Simulation summary

CuAgIn2Te4 [Pm, no. 6] by HSE06 (remark: doubtful: it includes the strain energy of another functional's geometry) → energy of mixing from AgInTe2 and CuInTe2 in the Pmn21 structure 2.115 meV/atom